Simulation summary

An In atom (bonded to 6 O; 3.41 Å from the defect) at an O vacancy holding one H (charge +1; as H on metal; the missing O was bonded to 2 Ga and 1 Zn; nearest metals Ga at 1.9 Å, Zn at 2.4 Å, Ga at 2.9 Å, Ga at 3.0 Å and In at 3.5 Å) in InGaZnO<sub>4</sub> with an amorphous structure was studied in LAK on r2SCAN geometries (remark: such values missed their lab check, which had only other elements; a learned potential made the glass), where its ¹¹⁵In NQCC (C_Q) equals 128 MHz.

Within HSE06 on r2SCAN geometries, an In atom (bonded to 5 O; 2.95 Å from the defect) at interstitial H (charge -1; as a hydroxyl; nearest metals Zn at 2.1 Å, Zn at 2.3 Å, Ga at 2.3 Å, In at 2.7 Å and In at 3.0 Å) in amorphous In-Ga-Zn-O (In:Ga:Zn = 2:1:1) (remark: such values missed their lab check, which had only other elements; a learned potential made the glass; it may ionize in a larger cell; metals trap two of the electrons, and in HSE06 such forms are almost never as stable as charge +1) is found to have a ¹¹⁵In NQCC (C_Q) of 203 MHz.

An In atom (bonded to 6 O; 2.96 Å from the defect) at interstitial H (charge +1; as a hydroxyl; nearest metals In at 2.6 Å, In at 2.6 Å, In at 3.0 Å, In at 3.1 Å and In at 3.2 Å) in amorphous In-Ga-Zn-O (In:Ga:Zn = 10:1:1) was studied in r2SCAN (remark: such values missed their lab check, which had only other elements; a learned potential made the glass; includes a lasting rearrangement of the glass), where its ¹¹⁵In NQCC (C_Q) equals 223 MHz and its quadrupolar asymmetry equals 0.56.

Within r2SCAN, an In atom (bonded to 6 O; 2.17 Å from the defect) at an O vacancy (charge 0; the missing O was bonded to 1 In and 3 Zn; nearest metals Zn at 1.8 Å, Zn at 1.8 Å, Zn at 1.8 Å, In at 2.2 Å and Zn at 3.1 Å) in amorphous In-Zn mixed oxide with a molar In-to-Zn ratio of 1:3 (remark: such values missed their lab check, which had only other elements; a learned potential made the glass; includes a lasting rearrangement of the glass) is found to have a ¹¹⁵In NQCC (C_Q) of -138 MHz and a quadrupolar asymmetry of 0.74.